Calculated properties

1. interstitial O near the interface of amorphous HfO2 on amorphous In3GaZn2O8, 1.8 Å into the amorphous In3GaZn2O8 from interface 1, bonded to 1 Hf + 1 O at charge +2, bonded to 1 Hf + 2 Zn at charge -2: TASK (remark: one site in one model; one charge is only metastable; the glass itself may hold the carrier; its depth differs with its charge; the same calculation in HSE06 missed its lab check) +2/+1 CTL referenced to the VBM of amorphous In3GaZn2O8 -0.06 eV, +2/0 CTL referenced to the VBM of amorphous In3GaZn2O8 -0.20 eV, +1/0 CTL referenced to the VBM of amorphous In3GaZn2O8 -0.33 eV